DFT results

- SrNaIn2 intermetallic (Fm-3m, No. 225): GGA-PBE average DOS within approximately ±0.2 eV of the Fermi level 0.534 states/eV per atom, average vF 7.929 10⁵ m/s
- NbSi4CGe4 (R3m, No. 160): LDA+SOC average DOS within approximately ±0.2 eV of the Fermi level 0.397 states/eV per atom
- NbTi intermetallic (Pm-3m, No. 221), cell parameters taken from NbRu: GGA-PBEsol average DOS within approximately ±0.2 eV of the Fermi level 1.663 states/eV per atom, average vF 4.496 10⁵ m/s
- GaInSTe2, sheet: GGA-PBEsol average DOS within approximately ±0.2 eV of the Fermi level 0.362 states/eV per atom
- zirconium niobium nitride (ZrNb2N3) (P-3m1, No. 164), under 2 GPa pressure: GGA-PBEsol average DOS within approximately ±0.2 eV of the Fermi level 0.401 states/eV per atom
- Ti (Fm-3m): WC average DOS within approximately ±0.2 eV of the Fermi level 1.651 states/eV per atom, average vF 3.564 10⁵ m/s
- Ge2SbAuTe5 (P3m1, No. 156), -1% biaxial strain parallel to (0001): GGA-PBEsol average DOS within approximately ±0.2 eV of the Fermi level 0.617 states/eV per atom
- Si4GeC3 (Cm, No. 8), uniaxial [010] strain of +0.75%: GGA-PBE average DOS within approximately ±0.2 eV of the Fermi level 0.126 states/eV per atom, uniaxial stress (tension positive) 1.358 GPa
- thallium monoselenide (TlSe) (P6_3/mmc, No. 194), +1% biaxial strain parallel to (0001): PBEsol+SOC average DOS within approximately ±0.2 eV of the Fermi level 0.520 states/eV per atom, average vF 5.429 10⁵ m/s
- cubic vanadium(IV) carbide: GGA-PBEsol average DOS within approximately ±0.2 eV of the Fermi level 0.544 states/eV per atom, average vF 4.802 10⁵ m/s, c12 142.7 GPa, c44 194.4 GPa
- CoCuAl2 intermetallic (Cmme, No. 67), -1.5% biaxial strain parallel to (001): LDA (VWN) average DOS within approximately ±0.2 eV of the Fermi level 0.108 states/eV per atom
- Ti4GaC2Bi (P-6m2, No. 187), uniaxial [0001] strain of +0.75%: GGA-PBE average DOS within approximately ±0.2 eV of the Fermi level 0.485 states/eV per atom, E_strained − E_unstrained 0.552 meV/atom, uniaxial stress (tension positive) 1.457 GPa
- strontium niobium lead oxide (Sr2NbPbO6) (P4/mmm, No. 123): GGA-PBEsol average DOS within approximately ±0.2 eV of the Fermi level 0.060 states/eV per atom
- Ta2GeTe (Imm2, No. 44), +3% (010) biaxial strain, out-of-plane dimension fixed: GGA-PBE average DOS within approximately ±0.2 eV of the Fermi level 0.266 states/eV per atom, average vF 3.753 10⁵ m/s, E_strained − E_unstrained 33.32 meV/atom, average in-plane stress (tensile positive) 8.343 GPa
- BaPdCdGa2 intermetallic (P4/nmm, No. 129): GGA-PBEsol average DOS within approximately ±0.2 eV of the Fermi level 0.654 states/eV per atom
- bcc Fe (Im-3m), +1.5% biaxial strain in the (001) plane: GGA-PBE average DOS within approximately ±0.2 eV of the Fermi level 0.981 states/eV per atom, average vF 3.875 10⁵ m/s, spin polarization P close to the Fermi level 45.33 %, maximum atom-resolved spin moment 2.188 μB, E_strained − E_unstrained 4.763 meV/atom, average in-plane stress (tensile positive) 4.319 GPa [observed: unstrained Fe (bcc, Im-3m): ordered moment 2.2 μB (for Fe, 0 K, neutron diffraction)]
- calcium copper phosphide (CaCuP) (P6_3/mmc, No. 194), +1% (0001) biaxial strain, out-of-plane dimension fixed: vdW-DF-cx average DOS within approximately ±0.2 eV of the Fermi level 0.123 states/eV per atom
- GaAgSSe (P3m1, No. 156), cell parameters taken from InGaSSe: PBE+D3(BJ) average DOS within approximately ±0.2 eV of the Fermi level 0.714 states/eV per atom
- NbW4 intermetallic (Fmmm, No. 69), uniaxial [010] strain of -3%: DFT-LDA average DOS within approximately ±0.2 eV of the Fermi level 0.419 states/eV per atom
- YPt intermetallic (Pnma, No. 62), cell parameters taken from YNi: r2SCAN meta-GGA average DOS within approximately ±0.2 eV of the Fermi level 0.524 states/eV per atom
- MnCrGa2 (Fm-3m): GGA-PBEsol average DOS within approximately ±0.2 eV of the Fermi level 0.643 states/eV per atom, average vF 3.473 10⁵ m/s, spin polarization P close to the Fermi level -54.94 %, maximum atom-resolved spin moment 2.094 μB
- vanadium aluminium carbide MAX phase (P6_3/mmc, No. 194): GGA-PBE average DOS within approximately ±0.2 eV of the Fermi level 0.557 states/eV per atom
- Nb3TaSi3Ge (Pm, No. 6): SCAN average DOS within approximately ±0.2 eV of the Fermi level 0.370 states/eV per atom
- scandium yttrium nitride (ScYN2) (P4/mmm, No. 123), cell parameters taken from ScInN2: PW91 (remark: doubtful) average DOS within approximately ±0.2 eV of the Fermi level 0.027 states/eV per atom
- Hf2Zr2C3N (R-3m), -1% biaxial strain in the (0001) plane: r2SCAN meta-GGA average DOS within approximately ±0.2 eV of the Fermi level 0.142 states/eV per atom, E_strained − E_unstrained 4.731 meV/atom, average in-plane stress (tensile positive) -5.908 GPa
- titanium vanadium oxide (TiVO4), sheet: GGA-PBEsol average DOS within approximately ±0.2 eV of the Fermi level 0.557 states/eV per atom, spin polarization P close to the Fermi level 99.82 %, maximum atom-resolved spin moment 0.754 μB
- iron cobalt nickel boride (FeCoNi2B4) (Pm, No. 6), uniaxial [100] strain of -1.2%: GGA-PBE average DOS within approximately ±0.2 eV of the Fermi level 0.429 states/eV per atom, E_strained − E_unstrained 1.261 meV/atom, uniaxial stress (tension positive) -4.347 GPa
- bismuth antimonide (Bi2Sb) (C2/m, No. 12), +2% uniaxial deformation along [001], cell otherwise fixed: rev-vdW-DF2 (remark: doubtful) average DOS within approximately ±0.2 eV of the Fermi level 0.098 states/eV per atom
- SbTaS4 (P3m1, No. 156): SCAN average DOS within approximately ±0.2 eV of the Fermi level 0.522 states/eV per atom
- tungsten mononitride (WN) (P6_3/mmc, No. 194): GGA-PBE average DOS within approximately ±0.2 eV of the Fermi level 0.407 states/eV per atom, average vF 7.951 10⁵ m/s, Hill shear modulus 233.3 GPa, Young's modulus E in the Hill approximation 581.5 GPa, energy difference ΔE with respect to the wurtzite phase -104.3 meV/atom [observed: WN (phase not stated): Young's modulus 390 GPa (single crystal)]
- zirconium tungsten sulfide (ZrWS2) (Pmm2, No. 25), uniaxial [010] strain of -2%: RPBE average DOS within approximately ±0.2 eV of the Fermi level 0.519 states/eV per atom, average vF 4.686 10⁵ m/s
- NiC3P4 (I-42m, No. 121), under 4 GPa pressure: r2SCAN meta-GGA (remark: doubtful) average DOS within approximately ±0.2 eV of the Fermi level 0.024 states/eV per atom